## Hf₂CoCu₃Al₂ (space group P3m1), Ni dopant on a Cu site (Ni_Cu) (next to 3 Al, 3 Co, 1 Cu and 4 Hf), 1 in 12
rev-vdW-DF2 results
density of states within about 0.4 eV of the Fermi level: 0.535 states/eV per atom

## In3Se4 (space group R-3m), Er substituting for In (6-fold site), 1 in 12
rVV10 results
remark: doubtful
density of states within about 0.4 eV of the Fermi level: 0.368 states/eV per atom

## thiospinel Lu₂FeS₄, Al dopant on a Fe site (Al_Fe), 1 in 4
HSE06 results
density of states within about 0.4 eV of the Fermi level: 0.151 states/eV per atom
spin polarisation near the Fermi level: -52.06 %
net spin moment of the cell: 11.74 μB
largest spin moment on one atom: 3.599 μB

## HfTi4Se8Te2 (space group P-3m1), Al substituting for Ti (site 1 of 2), 1 in 12
BEEF-vdW results
density of states within about 0.4 eV of the Fermi level: 0.399 states/eV per atom

## ScRhPt₂ (space group P4/mmm), Mg dopant on a Sc site (Mg_Sc), 1 in 8
SOGGA11 results
density of states within about 0.4 eV of the Fermi level: 0.836 states/eV per atom

## Hf₂Si (space group I4/mcm)
r2SCAN+rVV10 results
density of states within about 0.4 eV of the Fermi level: 0.390 states/eV per atom

## AlB2-type NbB2 (space group P6/mmm), Pt substituting for Nb, 1 in 8
r2SCAN results
density of states within about 0.4 eV of the Fermi level: 0.292 states/eV per atom

## Ti₄AlGeC₂ (space group P6̄m2), neutral Al-on-Ti antisite (Al_Ti) (site 1 of 2), 32-atom cell
r2SCAN+rVV10 results
density of states within about 0.4 eV of the Fermi level: 0.366 states/eV per atom

## HfV8Mo3 (space group P3m1)
PBEsol results
density of states within about 0.4 eV of the Fermi level: 0.831 states/eV per atom

## InAlSe₂ (space group I4/mcm)
TM results
density of states within about 0.4 eV of the Fermi level: 0.118 states/eV per atom

## Ga₄AlBN₄BiSb (space group Cm)
r2SCAN results
density of states within about 0.4 eV of the Fermi level: 0.214 states/eV per atom

## RuCoNi₆Si₈ (space group Pm)
OFR2 results
density of states within about 0.4 eV of the Fermi level: 0.298 states/eV per atom

## Hf2CoNiSi2 (space group R3m), Sb substituting for Si (next to 3 Co and 1 Ni), 1 in 8
HSE06 results
density of states within about 0.4 eV of the Fermi level: 0.211 states/eV per atom
spin polarisation near the Fermi level: -23.60 %
net spin moment of the cell: 2.972 μB
largest spin moment on one atom: 1.109 μB

## TaVW₄Mo₂ (space group P4̄m2)
r2SCAN results
density of states within about 0.4 eV of the Fermi level: 0.429 states/eV per atom

## MgAu₅Bi (space group P4/mmm), Ag dopant on an Au site (Ag_Au) (12-fold site), 1 in 20
HISS results
density of states within about 0.4 eV of the Fermi level: 0.293 states/eV per atom

## FeCo₄Pt₅ (space group Pmmm), neutral interstitial H (Hᵢ), 40-atom cell
PBEsol results
density of states within about 0.4 eV of the Fermi level: 1.081 states/eV per atom
spin polarisation near the Fermi level: -52.32 %
net spin moment of the cell: 48.07 μB
largest spin moment on one atom: 2.949 μB

## TaW₂MoGe₈ (space group Pm), neutral Ge vacancy (V_Ge) (site 5 of 8), 24-atom cell
AM05 results
density of states within about 0.4 eV of the Fermi level: 0.364 states/eV per atom

## RuRhPtAl₃ (space group Amm2), neutral Al vacancy (V_Al) (next to 6 Al, 2 Pt, 2 Rh and 4 Ru), 24-atom cell
HISS results
density of states within about 0.4 eV of the Fermi level: 0.151 states/eV per atom

## HfNi₄Si₂ (space group P4₂/mnm), Ga dopant on a Si site (Ga_Si), 1 in 8
r2SCAN+SOC results
density of states within about 0.4 eV of the Fermi level: 0.724 states/eV per atom

## FeSi-type PdAl, Pt dopant on a Pd site (Pt_Pd), 1 in 16
AM05 results
density of states within about 0.4 eV of the Fermi level: 0.272 states/eV per atom

## La14YAl (space group P4/mmm), neutral La vacancy (site 2 of 5), 32-atom cell
HSE06 results
density of states within about 0.4 eV of the Fermi level: 1.233 states/eV per atom

## MgSc₂Ru₄Al (space group P4/mmm)
optB88-vdW results
density of states within about 0.4 eV of the Fermi level: 0.979 states/eV per atom

## La2ZrRh4Sb3 (space group P-4m2)
r2SCAN results
density of states within about 0.4 eV of the Fermi level: 0.692 states/eV per atom

## NiAg₂Cu₄ (space group Cm)
MS-PBEl results
density of states within about 0.4 eV of the Fermi level: 0.458 states/eV per atom

## Pt₃Cu₅ (space group R3̄m), neutral Pt-on-Cu antisite (Pt_Cu) (site 1 of 3), 32-atom cell
PBEsol results
density of states within about 0.4 eV of the Fermi level: 0.540 states/eV per atom

## SrAuSi (space group P3̄m1)
optB88-vdW results
density of states within about 0.4 eV of the Fermi level: 0.628 states/eV per atom

## Hf2Ti3N4 (space group P-3m1)
HSEsol results
density of states within about 0.4 eV of the Fermi level: 0.327 states/eV per atom

## LaPtGe₃ (space group I4mm), Nd dopant on a La site (Nd_La), 1 in 5
PBEsol results
density of states within about 0.4 eV of the Fermi level: 0.504 states/eV per atom
spin polarisation near the Fermi level: 42.27 %
net spin moment of the cell: 3.303 μB
largest spin moment on one atom: 3.370 μB

## TaNi₇As₂ (space group I4/mmm), neutral Ta vacancy (V_Ta), 50-atom cell
r2SCAN+rVV10 results
density of states within about 0.4 eV of the Fermi level: 0.468 states/eV per atom

## TaS₂ (space group R3̄m), Na dopant on a Ta site (Na_Ta), 1 in 8
HSE06+D3(BJ) results
density of states within about 0.4 eV of the Fermi level: 0.266 states/eV per atom

## Sc₃C₂Sb (space group P6₃/mmc)
HISS results
remark: doubtful: the average over energy may be far from the value at the Fermi level itself, and can even change the other way
density of states within about 0.4 eV of the Fermi level: 0.412 states/eV per atom

## Zr5Al4 (space group P63/mcm)
LDA results
density of states within about 0.4 eV of the Fermi level: 0.903 states/eV per atom